First-principles data

Q: What does vdW-DF-C09 give for A15 Ta3Au [Pm-3n]?
A: The near-Fermi-level density of states (DOS, window half-width ≈ 0.2 eV) is 1.409 states/eV per atom.

Q: What does PBEsol give for LaRhSi3 [I4mm]?
A: The density is 6.151 g/cm³, the mean distance to the closest neighbouring atom is 2.519 Å, the lattice parameter along the a axis is 4.239 Å, the c lattice constant is 9.795 Å and the mean radius of the first coordination shell around the silicon site is 2.463 Å.
In experiments on it, a = 4.269, c = 9.829 Å (BaNiSn3 type, powder x-ray diffraction).

Q: What does PBEsol give for rock-salt strontium monotelluride (under biaxial strain of +2.4% in the (110) plane, other dimensions fixed) (remark: doubtful)?
A: The CBM effective mass is 0.35 m₀.

Task: estimate the RPBE result for Al2BSb3 [I-4m2, no. 119].
Answer: volume 27 A^3/atom